Calculations on potassium magnesium tin fluoride (K2MgSnF6) (#12) with PBE (remark: doubtful) yield a lowest zone-centre optic mode frequency (negative when imaginary) of -68.33 cm⁻¹. Calculations on SbAsP2 (#1) (+6.75% shear, axes [010] and [100]) with PBE+D3(BJ) yield a lowest zone-centre optic mode frequency (negative when imaginary) of 87.15 cm⁻¹. Calculations on hcp Sc (at 3 gigapascals) with PET-OMat-S (machine-learned potential) yield a lowest zone-centre optic mode frequency (negative when imaginary) of 128.7 cm⁻¹. Calculations on γ-InSe (R3m) (-0.5% biaxial strain in the (0001) plane) with PBE+D3(BJ) yield a lowest zone-centre optic mode frequency (negative when imaginary) of 38.92 cm⁻¹. Calculations on zirconium molybdenum nitride (ZrMo3N4) (#10) with MACE-MPA-0 (machine-learned potential) yield a lowest zone-centre optic mode frequency (negative when imaginary) of -106.8 cm⁻¹. Calculations on BaAlSiH (#156) with PET-OMAD-S+D3(BJ) (machine-learned potential) yield a lowest zone-centre optic mode frequency (negative when imaginary) of 152.9 cm⁻¹. With PBEsol, we obtain for InSn intermetallic (#194) (-0.5% isotropic strain within the (11-20) plane) a lowest zone-centre optic mode frequency (negative when imaginary) of 76.75 cm⁻¹. With PBEsol, we obtain for scandium indium aluminum nitride (Sc2InAlN4) (#166) a lowest zone-centre optic mode frequency (negative when imaginary) of 118.0 cm⁻¹, an orientationally averaged electronic relative permittivity ε_r,∞ of 8.498, a n_avg (long-wavelength limit, mean over directions) of 2.915 and a birefringence (n_e − n_o) of -0.033. With SevenNet-0+D3(BJ) (machine-learned potential), we obtain for thallium sodium fluoride (TlNaF2) (#166) (in the KNaF2 lattice) a lowest zone-centre optic mode frequency (negative when imaginary) of 75.70 cm⁻¹. Calculations on ordered Hf0.25Zr0.75O2 (#121) (at 6 gigapascals) with PBEsol yield a lowest zone-centre optic mode frequency (negative when imaginary) of 106.8 cm⁻¹. Calculations on ordered Si0.5Ge0.5 (#51) (+1% isotropic strain within the (001) plane) with PBE yield a lowest zone-centre optic mode frequency (negative when imaginary) of 97.67 cm⁻¹. With PBEsol, we obtain for zinc aluminum oxide (ZnAl2O4) (#227) (in the CdAl2O4 lattice) a lowest zone-centre optic mode frequency (negative when imaginary) of 168.2 cm⁻¹.